First-principles data

| Compound | System | Method | Remark | Quadrupole coupling C_Q of ⁷¹Ga [MHz] | Field-gradient asymmetry η |
|---|---|---|---|---|---|
| low-density a-InGaZnO4 (ρ = 4.75 g/cm³) | Ga atom (neighbours O at 1.85, 1.91 and 1.96 Å; H at 1.54 Å; nearest metal Zn at 3.19 Å; 1.54 Å from the defect) at interstitial H (charge -1; as H on metal; nearest metals Ga at 1.5 Å, Ga at 3.6 Å, Ga at 3.6 Å and Zn at 3.9 Å) | r2SCAN | such values missed their lab check; a learned potential made the glass; usually not the lowest form at this charge | -32.2 | 0.35 |